First-principles data

We ran rVV10 on W substituting for Ta (10-fold site) in Ta3S2 (I4/mmm) (1 in 15) and found that its electronic density of states near the Fermi level (within about 0.4 eV) is 0.515 states/eV per atom.